Simulation summary

Q: What does r²SCAN give for Zr$_2$Co$_3$Ni$_4$ (Fmmm)?
A: The volume is 12.8 Å³ per atom.

Q: What does r²SCAN give for an isolated Sr impurity in Ti$_5$Si$_4$ (Pnma)?
A: The heat of solution of Sr on Ti's site is 2.14 eV, the heat of solution of Sr on Ti's site at saturation is 2.58 eV and the change of volume by one atom of Sr on Ti's site is 19.0 Å³.

Q: What does r2SCANh give for PtGe15Te8Se8 (P1)?
A: The magnetic moment is 0.00 μB per atom.

Q: What does r²SCAN give for neutral V$_{\mathrm{Sn}}$ in hexagonal PtSn (Sn-rich conditions)?
A: The formation energy is 2.41 eV.

Task: estimate the r2SCAN+rVV10 result for a (112)-oriented surface of ordered AlSb$_{0.5}$P$_{0.5}$ (P$\bar{4}$m2).
Answer: ionization energy 5.32 eV

Q: What does HSE06 give for ZnAl2GeN4 (I-42m)?
A: The calculated least direct gap is 4.23 eV.

Task: estimate the r²SCAN result for a (10$\bar{1}$7)-oriented surface of ScZrMnCo$_3$ (R3m).
Answer: surface energy 2.18 J/m²

Q: What does r2SCAN+rVV10 give for Hg$_8$Cd$_7$NbTe$_8$Se$_8$ (P1)?
A: The density is 6.77 g/cm³, the energy above competing phases is 124 meV/atom, the cohesive energy is 2.34 eV/atom and the states at Fermi level is 0.12 per eV per atom.

Q: What does r²SCAN give for monoclinic Ga$_2$S$_3$ (Cc)?
A: The electronic permittivity by r2SCAN is 5.57.
Measurements on Ga2S3 (γ, F-43m) find an electronic permittivity of 5.8 (298 K, infrared reflectivity).

Task: estimate the HSE06 result for Ac6IrO12 (R-3).
Answer: calculated least direct gap 2.22 eV and calculated band gap with spin-orbit coupling 1.94 eV

Task: estimate the G0W0 with spin-orbit coupling result for IrS4 (C2/m).
Answer: calculated band gap 1.99 eV

Task: estimate the HSE06 result for SrLa$_9$Sn$_2$O$_{18}$ (P$\bar{3}$).
Answer: calculated band gap 3.32 eV

Task: estimate the the study of a defect (r2SCAN+rVV10, against HSE06's band edges) result for Co$_{\mathrm{i}}$ in Sb$_2$AsS$_2$ (C2/m).
Answer: defect's formation energy in mid-gap, under the growth that favours it 1.87 eV and interstitial's formation energy in mid-gap, from its element 0.82 eV

Task: estimate the r2SCAN+rVV10 result for a (110)-oriented surface of Co$_8$Pt (I4/mmm).
Answer: surface energy 2.62 J/m²

Task: estimate the r²SCAN result for Bi$_8$Zn$_{16}$V$_7$SbO$_{48}$ (P1).
Answer: shear modulus 33 GPa and Young's modulus 87 GPa

Q: What does r2SCAN+U+rVV10 give for MnGe$_2$Se$_4$ (C2/m)?
A: The magnetic moment is 0.00 μB per atom.

Q: What does a search for surface states (r2SCAN) give for Ag$_3$Ge$_5$P$_6$ (I$\bar{4}$3m) (remark: may differ on a face or cut of like energy)?
A: The calculated reach of empty surface states into the gap is 0.67 eV, the calculated reach of filled surface states into the gap is 0.00 eV and the calculated part of the gap that surface states fill is 0.66 eV.

Task: estimate the r2SCAN+U result for Ca$_{16}$InV$_{15}$O$_{48}$ (P$\bar{1}$).
Answer: volume 10.9 Å³ per atom

Task: estimate the r²SCAN result for TiNb$_2$C$_2$ (C2/c).
Answer: magnetic moment 0.00 μB per atom

Q: What does r²SCAN give for the (001) surface of PdAuPb (Cmcm)?
A: The surface energy is 0.72 J/m².

Q: What does r²SCAN give for Tm2AlSi2 (Immm)?
A: The bulk modulus is 99 GPa.

Q: What does RPBE give for the (112) surface of ThGa2 (I41/amd) (remark: on (112), with the saddle 0.32 eV below the gas)?
A: The barrier to splitting gaseous CO2 in RPBE is 0.00 eV.

Task: estimate the r²SCAN result for Be$_{\mathrm{i}}$ in Mn$_3$C$_2$ (R$\bar{3}$c).
Answer: binding energy of one added Be atom -1.08 eV, volume that one added Be atom takes up 3.6 Å³ and change of the cell's net moment with one Be atom added -1.4 μB

Q: What does r²SCAN give for Mg$_2$ScSbO$_6$ (R3)?
A: The calculated band gap is 4.60 eV.